Computed values

compound & space group & case & functional & remark & formation energy [eV per atom] \\
\hline
Mo$_{2}$Cr$_{2}$CN$_{3}$ & P$\bar{6}$m2, hexagonal & P$\bar{6}$m2-type order, 20% pairs of dissimilar atoms & DFT (LDA) & doubtful: it includes the strain energy of another functional's geometry & -0.69 \\
ordered Sc$_{0.75}$In$_{0.25}$N & C2/m, monoclinic & C2/m-type order, 46% pairs of dissimilar atoms & DFT (r2SCAN) & - & -1.60 \\
Cu2MnSnS4 & Fmm2 & - & PET-OMat-S (machine-learned potential) & - & -0.43 \\
PbSi3C2Ge2 & Cmm2 & - & DFT (LDA) & doubtful: it includes the strain energy of another functional's geometry & 0.44 \\
ordered WS$_{1.5}$Se$_{0.5}$ & P2$_{1}$/m, monoclinic & - & r²SCAN+D3(BJ) & - & -0.89 \\
NdGa$_{3}$ & Pm$\bar{3}$m, cubic & - & DFT (PBEsol) & - & -0.55 \\
IrCuAl2 & P4/mmm & - & RPBE & doubtful: it includes the strain energy of another functional's geometry & -0.55 \\
SnPb3Se2Te2 & Pm & - & rVV10 & - & -0.44 \\